* AgAuPdSn (P3m1, no. 156), (11-20) surface, film thickness 6.2 Å: r²SCAN+D3(BJ)+SOC (remark: doubtful: it includes the strain energy of another functional's geometry) surface energy per unit area 1.00 J/m2
* SiO2 (P21/c), (001) surface, 4.1 Å film: Tersoff (force field) surface energy per unit area 1.84 J/m2 [experimental value: SiO2 (phase not stated): mean surface energy = 0.307 J/m² (silica)]
* Ta5Pd (P4/mmm, no. 123), (110) surface, film thickness 4.6 Å: HISS (remark: doubtful: it includes the strain energy of another functional's geometry) surface energy per unit area 2.71 J/m2
* Ti3Rh2Pd (P4/mmm, no. 123), (110) surface, film thickness 8.2 Å: GGA-PBEsol surface energy per unit area 2.07 J/m2
* Cr8Ru (I4/mmm), (110) surface, 12.1 Å film: r2SCAN meta-GGA surface energy per unit area 3.74 J/m2
* Al5P3As2 (C2), (100) surface, 4.4 Å film: GGA-PBEsol surface energy per unit area 1.23 J/m2
* LaNiAs2 (P4/nmm, no. 129), (100) surface, film thickness 9.9 Å: HSE06 hybrid DFT (remark: doubtful: it includes the strain energy of another functional's geometry) surface energy per unit area 0.94 J/m2
* UAs2 (Pnma), (010) surface, 3.8 Å film: GGA-PBEsol surface energy per unit area 1.03 J/m2
* Ta4Mo3 (R-3m, no. 166), (0001) surface, film thickness 6.5 Å: HSE03 (remark: doubtful: it includes the strain energy of another functional's geometry) surface energy per unit area 3.20 J/m2
* gallium vanadate (Cmcm, no. 63), (110) surface, film thickness 4.6 Å: CHGNet 0.3.0 (machine-learned potential) surface energy per unit area 0.32 J/m2
* HfIrGe (P6_3mc, no. 186), (11-20) surface, film thickness 10.6 Å: optB88-vdW (remark: doubtful: it includes the strain energy of another functional's geometry) surface energy per unit area 1.50 J/m2
* Pd7SnGe2 (I4/mmm, no. 139), (100) surface, film thickness 6.0 Å: GGA-PBEsol surface energy per unit area 1.41 J/m2
* Mo3GeSi5 (Imm2, no. 44), (010) surface, film thickness 14.4 Å: PET-OMAD-S (machine-learned potential) surface energy per unit area 2.74 J/m2
* CsCl-type CaPd (Pm-3m), (110) surface, 12.3 Å film: HSE06 hybrid DFT (remark: doubtful: it includes the strain energy of another functional's geometry) surface energy per unit area 0.71 J/m2
* cobalt metagermanate (C2/c, no. 15), (001) surface, film thickness 4.9 Å: r2SCAN meta-GGA surface energy per unit area 1.06 J/m2
* PtAgO2 (P2/m, no. 10), (001) surface, film thickness 14.0 Å: r2SCAN meta-GGA surface energy per unit area 0.70 J/m2